{"formula": "YScN2", "sg": "P3m1", "case": "uniaxial strain ε = +1% along [0001]", "xc": "GGA-PBE", "a-axis length [Å]": 3.329, "unit-cell parameter c [Å]": 16.48, "ρ [g cm⁻³]": 5.098, "average nearest-neighbour interatomic distance [Å]": 2.347, "distance from nitrogen to the closest atom in its first coordination shell [Å]": 2.315, "longest N bond length in the first coordination shell [Å]": 2.411}
{"formula": "MnBiInTe4", "case": "nanosheet", "xc": "GGA-PBE", "a-axis length [Å]": 4.278, "average nearest-neighbour interatomic distance [Å]": 2.941, "vertical height h between the lowest and highest atoms [Å]": 10.71}